DFT results

Calculations on Mg₃ZnGe₂O₈ in P-3m1, No. 164 with PET-OMat-S+D3(BJ) (machine-learned potential) yield a V/N of 11 Å³ per atom.

With rev-vdW-DF2, we obtain for Ti₂MoCu in P4/mmm, No. 123 a V/N of 15 Å³ per atom.

Calculations on LaPtBiO6 in P312 with MACE-MPA-0 (machine-learned potential) yield a V/N of 15 Å³ per atom.

Calculations on Sr₂ScNbO₆ in C2/m, No. 12 with PBEsol yield a V/N of 13 Å³ per atom.

Calculations on PdNiGe in P4/nmm, No. 129 ((110) in-plane biaxial strain of +0.75%) with PBEsol yield a V/N of 13 Å³ per atom.

Calculations on La₃CuGe₃ in Imm2, No. 44 ((001) in-plane biaxial strain of -1%) with MACE-MPA-0 (machine-learned potential) yield a V/N of 25 Å³ per atom.

Calculations on In2GaAlP4 in R3m with GFN1-xTB (tight binding) yield a V/N of 24 Å³ per atom.

Calculations on TiAu₂Al in P6₃/mmc, No. 194 with PBEsol yield a V/N of 17 Å³ per atom.